compound & space group & system & method & result & experimental value \\
\hline
rhombohedral MoS2 & - & - & HSE06+D3 & lattice constant a 3.136 Å; lattice constant c 18.64 Å; density 5.024 g/cm³; mean distance to the nearest neighbour 2.381 Å; shortest distance from S to its first shell of neighbours 2.381 Å; longest distance from S to its first shell of neighbours 2.381 Å & a = 3.16, c = 18.45 Å (molybdenite-3R), density 5.0098 g/cm³ (3R, single crystal) \\
RhCo3Ni2Ga6 & I4/mmm, No. 139 & +1.5% (110) biaxial strain & DFT (PBEsol) & density of states within about 0.4 eV of the Fermi level 0.583 states/eV per atom; spin polarisation near the Fermi level -4.86 %; largest spin moment on one atom 0.460 μB; energy relative to the unstrained cell 2.830 meV/atom; mean in-plane stress, positive in tension 2.317 GPa & - \\
Ti2MoGe2 & P4/mbm, No. 127 & - & rMS-RPBEl & energy of formation -0.6 eV/atom & - \\
SnSi6C7 & Imm2, No. 44 & - & DFT (PBEsol) & hole mass (harmonic mean over directions) 0.623 m_e & - \\